Calculated properties

| Formula | Symmetry | System | lab value | Functional | Remark | Result |
|---|---|---|---|---|---|---|
| monoclinic Hg2Zn6SeS7 | Cm | close pair | - | Stillinger-Weber (force field) | - | energy of the pair relative to the two isolated defects 0.042 eV |
| orthorhombic Zr4Cr2Ti5Mn | Amm2 | - | - | GGA-PBEsol | - | mean Ti–neighbor distance (12 nearest neighbors) 2.861 Å |
| NpO2 | Fm-3m | (111) surface, 12.3 Å film | - | HSEsol | - | net spin moment 1.0 Bohr magnetons per atom |
| rhombohedral BaSrPdAl(11-20) slab | R3m | 11.0 Å film | - | v2-sregTM | - | WF 2.7 eV |
| monoclinic ScTaS4 | P2/m | P(S) defect (next to 2 Sc and 1 Ta), 1 in 16 | - | MS0 | - | computed ε(lowest unoccupied) − ε(highest occupied) 0.000 eV |
| Sb2SSeI2 | Pm | sheet, 1 layer | - | rVV10 | doubtful | electron affinity χ 4.5 eV |
| SrNi2Sb2 | P4/nmm | neutral Sr vacancy, 30-atom cell, from the pure elements | - | DFT-LDA | doubtful: it includes the strain energy of another functional's geometry | E_f 3.8 eV |
| trigonal InGa2Al3P6 | P3m1 | v(P)^{×} defect (next to 3 Al and 1 Ga), 48-atom cell | - | r2SCAN meta-GGA | doubtful | computed maximum gap around the Fermi energy 0.290 eV |
| orthorhombic Pd5Au2Cu | Pbam | - | - | GGA-PBEsol | - | DOS near E_F (about ±0.4 eV) 1.106 states/eV per atom |
| monoclinic V4W5 | C2/m | - | - | GGA-PBEsol | - | atomic volume 14 Å³ per atom |
| hexagonal La3PdGa3Ge2 | P-62m | - | - | HSE06 hybrid DFT | - | E_f -0.9 eV per atom |
| Ga2AlP2Sb | Cm | (010) surface, 8.0 Å film | - | SCAN | - | electron affinity χ 4.1 eV |
| tetragonal CrMnAl | I4mm | Fe(Cr) defect, 1 in 9 | - | r2SCAN+rVV10 | - | substitution energy E_sub 0.3 eV |
| orthorhombic RbTlAu2I4(010) slab | I222 | 12.8 Å film | - | SCAN+rVV10 | doubtful: it includes the strain energy of another functional's geometry | γ_surf 0.2 J/m^2 |
| monoclinic Na2Li2RuO4 | C2/m | Ni(Li) defect, 1 in 6 | - | r2SCAN+rVV10 | not the ground state | total spin moment per cell 7 μ_B; maximum atom-resolved spin moment 1.342 μ_B |
| ScNbC2 | P63/mmc | (11-20) surface, 8.0 Å film | - | vdW-DF3-opt2 | - | DOS near E_F (about ±0.2 eV) 0.524 states/eV per atom |
| monoclinic TiAl5(010) slab | C2/m | 17.1 Å film | - | HSE06 hybrid DFT | - | WF 3.9 eV |
| cubic YSc7 | Fm-3m | v(Y)^{×} defect, 32-atom cell | - | DFT-LDA | - | DOS near E_F (about ±0.4 eV) 1.966 states/eV per atom |
| triclinic In4As3Sb | P1 | Sn(Sb) defect, 1 in 4 | - | PET-MAD-S 1.6 (machine-learned potential) | - | substitution energy E_sub 1.0 eV |
| tetragonal spinel GeCu2O4 | - | Ru(Cu) defect, 1 in 8 | - | r2SCAN meta-GGA | - | substitution energy E_sub 1.4 eV |
| FePt | C2/m | (100) surface, 4.3 Å film | - | PBEsol+SOC | - | WF 5.2 eV |
| L12 Fe3Ge | - | Re(Fe) defect, 4.17% Re | - | PBEsol+DMFT | - | largest paramagnetic-state d-shell local moment at long times 1.652 μ_B; largest instantaneous d-electron local moment 2.245 μ_B |
| orthorhombic Rb2NiSb2(100) slab | Cmcm | 7.3 Å film | - | r2SCAN meta-GGA | - | γ_surf 0.2 J/m^2 |
| hexagonal La3Rh2Ga3 | P-62m | - | - | vdW-DF3-opt1 | - | DOS near E_F (about ±0.4 eV) 0.782 states/eV per atom |
| TiSi7C8 | Cm | B substituting for C (site 6 of 8), 1 in 16 | - | HSE06 hybrid DFT | - | computed maximum gap around the Fermi energy 1.338 eV; computed ε(lowest unoccupied) − ε(highest occupied) 1.338 eV; total spin moment per cell 1 μ_B; maximum atom-resolved spin moment 0.362 μ_B |
| tetragonal MnAgZn(100) slab | P4/nmm | 6.9 Å film | - | r2SCAN meta-GGA | doubtful: it includes the strain energy of another functional's geometry | γ_surf 1.1 J/m^2 |
| monoclinic YAgTeSe | P2/m | - | - | HSE06 hybrid DFT | - | energy of mixing ΔE_mix (reference states: YAgSe2 and YAgTe2, both in space group P-3m1) 9.540 meV atom⁻¹ |
| hexagonal bismuth selenobromide | P63mc | 2D sheet, 1 layer | bulk BiSeBr (Pnma): optical gap = 1.54 eV (light polarised E perpendicular to c) | HSE12 | - | computed band gap 2.5 eV |
| triclinic Ca2Au8Sn | P-1 | Ca(i)^{×} defect, 33-atom cell | - | GGA-PBEsol | - | largest displacement magnitude among host-lattice atoms 1.559 Å |
| La2Pd4ZnAl3 | C222 | neutral La vacancy, 30-atom cell | - | SCAN+rVV10 | - | DOS near E_F (about ±0.4 eV) 0.603 states/eV per atom |
| orthorhombic AgInBi(001) slab | Immm | 17.6 Å film | - | DFT-LDA | doubtful: it includes the strain energy of another functional's geometry | γ_surf 0.8 J/m^2 |
| tetragonal BaYCo4P4 | P4/mmm | - | - | GGA-PBEsol | - | DOS near E_F (about ±0.4 eV) 0.735 states/eV per atom |